DFT (r2SCAN) run on TaW₅N₆ [Pm, #6] finished: shortest distance from W to its first shell of neighbours = 2.160 Å, longest distance from W to its first shell of neighbours = 2.235 Å
DFT (PBEsol) run on ordered WGe₀.₅Si₁.₅ [C2/m, #12] finished: shortest distance from W to its first shell of neighbours = 2.613 Å, longest distance from W to its first shell of neighbours = 2.661 Å
DFT (r2SCAN) run on HfWO₄ [Pc, #7] finished: shortest distance from W to its first shell of neighbours = 1.991 Å, longest distance from W to its first shell of neighbours = 2.177 Å
PBE+D3(BJ) run on ordered WS₁.₂₅Te₀.₇₅ [Pm, #6] finished: shortest distance from W to its first shell of neighbours = 2.389 Å, longest distance from W to its first shell of neighbours = 2.718 Å